First-principles data

crystal & symmetry & method & result & experiment \\
\hline
CsK2Ag3Bi2 & R-3m & r2SCAN shifted to the HSE06 gap with spin–orbit coupling & ordinary-ray index of refraction at a wavelength of 589 nm 4.13; real part of the refractive index for E ∥ c at 589 nm 4.47 & - \\
AgHS & Aem2 & r2SCAN+rVV10 shifted to the HSE06 gap & refractive index n$_a$ at 589 nm 2.35; refractive index along the b axis at 589 nm 2.36; real part of the refractive index for E ∥ c at 589 nm 2.52 & - \\
CmH$_2$I & R-3m & r2SCAN+rVV10 shifted to the HSE06 gap & ordinary-ray index of refraction at a wavelength of 589 nm 2.53; real part of the refractive index for E ∥ c at 589 nm 2.47 & - \\
CuO$_8$S$_2$Zn & C2/m & r2SCAN shifted to the HSE06 gap & index of refraction at 11° to the b-axis for a wavelength of 589 nm 1.71; n (λ = 589 nm, E at 26° to c) 1.72; refractive index at 589 nm in a direction 26° from the a axis 1.78 & - \\
TlMgTiCl$_6$ (thallium magnesium titanium chloride) & Cc & r2SCAN+U+rVV10 shifted to the HSE06 gap & refractive index along the b axis at 589 nm 1.85; refractive index at 589 nm in a direction 9° from the a axis 1.86; refractive index at 589 nm approximately along c* 1.88 & - \\
Ca$_3$BiP (calcium bismuth phosphide) & P2$_1$/m & r2SCAN+rVV10 shifted to the HSE06 gap & refractive index along the b axis at 589 nm 3.23; refractive index at 589 nm in a direction 34° from the a axis 3.76; n (λ = 589 nm, E at 40° to c) 4.07 & - \\
ThO2 & Pnma & r2SCAN shifted to the HSE06 gap & refractive index n$_a$ at 589 nm 2.19; refractive index along the b axis at 589 nm 2.18; real part of the refractive index for E ∥ c at 589 nm 2.17 & ThO2 (Fm-3m): refractive index 2.2 (visible spectrum); ThO2 (thorianite, Fm-3m): refractive index 2.2 (at 589 nm) \\
RbBiBe2Cl8 & R-3 & r2SCAN+rVV10 shifted to the HSE06 gap & ordinary-ray index of refraction at a wavelength of 589 nm 1.92; real part of the refractive index for E ∥ c at 589 nm 1.94 & - \\
Sr$_2$CaPbS$_4$ (strontium calcium lead sulfide) & P2/m & r2SCAN+rVV10 shifted to the HSE06 gap & refractive index at 589 nm in a direction 5° from the a axis 2.47; refractive index along the b axis at 589 nm 2.50; refractive index at 589 nm approximately along c* 2.50 & - \\
C$_{13}$H$_{15}$FO$_2$ & P-1 & r2SCAN+rVV10 shifted to the HSE06 gap & index of refraction at 25° to the b-axis for a wavelength of 589 nm 1.57; n (λ = 589 nm, E at 41° to c) 1.77; refractive index at 589 nm in a direction 40° from the a axis 1.78 & - \\
EuLiPS$_4$ & I4$_1$/acd & r2SCAN shifted to the HSE06 gap & ordinary-ray index of refraction at a wavelength of 589 nm 2.17; real part of the refractive index for E ∥ c at 589 nm 2.20 & - \\
Mn2O3(OH) & Pmc21 & r2SCAN+U shifted to the HSE06 gap & refractive index n$_a$ at 589 nm 2.55; refractive index along the b axis at 589 nm 2.31; real part of the refractive index for E ∥ c at 589 nm 2.49 & - \\
Ba$_2$TaO$_5$ (barium tantalum oxide) & Pnma & r2SCAN shifted to the HSE06 gap & refractive index n$_a$ at 589 nm 2.06; refractive index along the b axis at 589 nm 2.49; real part of the refractive index for E ∥ c at 589 nm 2.66 & - \\
ScTaS4 & C2/m & r2SCAN+rVV10 shifted to the HSE06 gap & refractive index at 589 nm in a direction 58° from the a axis 3.42; refractive index along the b axis at 589 nm 4.55; n (λ = 589 nm, E at 30° to c) 4.49 & - \\
KCaCd$_2$F$_8$ (potassium calcium cadmium fluoride) & Pmmm & r2SCAN shifted to the HSE06 gap & refractive index n$_a$ at 589 nm 1.51; refractive index along the b axis at 589 nm 1.61; real part of the refractive index for E ∥ c at 589 nm 1.49 & - \\
K4Au2BiSb & Amm2 & r2SCAN+rVV10 shifted to the HSE06 gap & refractive index n$_a$ at 589 nm 4.12; refractive index along the b axis at 589 nm 2.88; real part of the refractive index for E ∥ c at 589 nm 4.65 & - \\
Ca3AgO4 & Cmmm & r2SCAN shifted to the HSE06 gap & refractive index n$_a$ at 589 nm 1.68; refractive index along the b axis at 589 nm 1.63; real part of the refractive index for E ∥ c at 589 nm 1.52 & - \\
Sr2InReN4 & P-1 & r2SCAN shifted to the HSE06 gap & n (λ = 589 nm, E at 47° to c) 2.76; n (λ = 589 nm, E at 43° to c) 2.85; index of refraction at 44° to the b-axis for a wavelength of 589 nm 3.02 & - \\
Mg30CoCrO32 & P4/mmm & r2SCAN+U shifted to the HSE06 gap & ordinary-ray index of refraction at a wavelength of 589 nm 1.77; real part of the refractive index for E ∥ c at 589 nm 1.75 & - \\
C2H4N6O & Pnn2 & r2SCAN+rVV10 shifted to the HSE06 gap & refractive index n$_a$ at 589 nm 1.78; refractive index along the b axis at 589 nm 1.72; real part of the refractive index for E ∥ c at 589 nm 1.64 & - \\
C$_{10}$H$_{16}$O$_2$ & Cc & r2SCAN+rVV10 shifted to the HSE06 gap & n (λ = 589 nm, E at 12° to c) 1.62; refractive index along the b axis at 589 nm 1.63; refractive index at 589 nm in a direction 47° from the a axis 1.64 & - \\
CdN$_2$Si & Pna2$_1$ & r2SCAN shifted to the HSE06 gap & refractive index n$_a$ at 589 nm 2.23; refractive index along the b axis at 589 nm 2.31; real part of the refractive index for E ∥ c at 589 nm 2.29 & - \\
Cs$_3$MoSe$_3$ (cesium molybdenum selenide) & C2/m & r2SCAN+rVV10 shifted to the HSE06 gap & n (λ = 589 nm, E at 44° to c) 1.65; refractive index along the b axis at 589 nm 2.24; refractive index at 589 nm in a direction 17° from the a axis 2.30 & - \\
AsI$_6$TlV & P312 & r2SCAN+U+rVV10 shifted to the HSE06 gap & ordinary-ray index of refraction at a wavelength of 589 nm 2.87; real part of the refractive index for E ∥ c at 589 nm 2.80 & - \\
Rb2Pu3ZrO12 & Cm & r2SCAN shifted to the HSE06 gap & refractive index at 589 nm in a direction 7° from the a axis 2.35; refractive index at 589 nm approximately along c* 2.60; refractive index along the b axis at 589 nm 2.74 & - \\
C$_4$H$_6$S$_3$ & P2$_1$/c & r2SCAN+rVV10 shifted to the HSE06 gap & 589 nm index of refraction with vibration direction approximately normal to (100) 1.94; refractive index along the b axis at 589 nm 2.10; n (λ = 589 nm, E at 4° to c) 2.13 & - \\
Zr(IO3)4 & P4/n & r2SCAN+rVV10 shifted to the HSE06 gap & ordinary-ray index of refraction at a wavelength of 589 nm 2.05; real part of the refractive index for E ∥ c at 589 nm 2.19 & - \\
BiAlS$_3$ (bismuth aluminum sulfide) & P2$_1$/c & r2SCAN shifted to the HSE06 gap with spin–orbit coupling & n(589 nm, E ⊥ ab) 2.93; refractive index along the b axis at 589 nm 3.17; refractive index n$_a$ at 589 nm 3.40 & - \\
GeSe$_3$Sn & P2$_1$/c & r2SCAN+rVV10 shifted to the HSE06 gap & refractive index at 589 nm in a direction 7° from the a axis 3.61; refractive index along the b axis at 589 nm 3.63; refractive index at 589 nm approximately along c* 3.83 & - \\
NO$_2$PaRa & P4/mmm & r2SCAN shifted to the HSE06 gap & ordinary-ray index of refraction at a wavelength of 589 nm 2.19; real part of the refractive index for E ∥ c at 589 nm 2.51 & - \\
C20H22Cl2CuN2O2 & P-1 & r2SCAN+rVV10 shifted to the HSE06 gap & refractive index at 589 nm in a direction 32° from the a axis 1.56; index of refraction at 61° to the b-axis for a wavelength of 589 nm 1.89; n (λ = 589 nm, E at 25° to c) 2.11 & - \\
BO$_3$Sb & Cc & r2SCAN+rVV10 shifted to the HSE06 gap & n(589 nm, E ⊥ ab) 1.85; refractive index n$_a$ at 589 nm 1.97; refractive index along the b axis at 589 nm 1.98 & - \\